Crystal	Space group	Case	Functional	Result
Ti$_3$NiSi$_4$	No. 26	under biaxial strain of -1% in the (001) plane	PBE	longest Si bond length in the first coordination shell 2.808 Å; strain perpendicular to the (001) plane 1.221 %
GeSi$_2$N$_4$	No. 6	under biaxial strain of +1% in the (100) plane	PBEsol	longest Si bond length in the first coordination shell 1.781 Å; strain perpendicular to the (100) plane -0.804 %
Pd$_2$GeSi	No. 26	under biaxial strain of -3% in the (001) plane	PBEsol	longest Si bond length in the first coordination shell 2.883 Å; strain perpendicular to the (001) plane 3.861 %
C49 ZrSi$_2$	-	under biaxial strain of -1% in the (001) plane	PBEsol	longest Si bond length in the first coordination shell 2.922 Å; strain perpendicular to the (001) plane 0.581 %
orthorhombic tridymite (SiO$_2$)	No. 20	uniaxial strain ∥ [010]: +1.5%	PBEsol	longest Si bond length in the first coordination shell 1.621 Å; strain averaged over the two transverse directions -0.206 %
GeSi$_3$	No. 8	uniaxial strain ∥ [100]: +0.75%	PBEsol	longest Si bond length in the first coordination shell 2.424 Å; strain averaged over the two transverse directions -0.162 %
ZrSiC$_2$	No. 8	at 3 gigapascals	PBE	longest Si bond length in the first coordination shell 2.018 Å; volume change -1.610 %
SnSiO4	C2	-1% biaxial strain in the (001) plane	PBE	longest Si bond length in the first coordination shell 1.643 Å; strain perpendicular to the (001) plane 0.349 %